SiGe (space group P3m1) by r²SCAN -> elastic Debye temperature 473.0 K
ordered In0.5Al0.5Sb (space group P-4m2) by GGA-PBE -> elastic Debye temperature 230.3 K
body-centered tetragonal In by PBE+D3 -> elastic Debye temperature 90.99 K; vs expt.: Debye temperature = 110 K (295 K)
LiCdN (space group P2_1/c) by SevenNet-l3i5+D3(BJ) (machine-learned potential) -> elastic Debye temperature 277.3 K
Co3Fe (space group Pm-3m) by GGA-PBE -> elastic Debye temperature 472.0 K
In2GaP3 (space group Imm2) by PET-OMat-S (machine-learned potential) -> elastic Debye temperature 320.2 K
RbPb2PBr2 (space group P-6m2) by RPBE -> elastic Debye temperature 150.9 K
NiCuAl2 (space group P4/mmm) by GGA-PBEsol -> elastic Debye temperature 486.7 K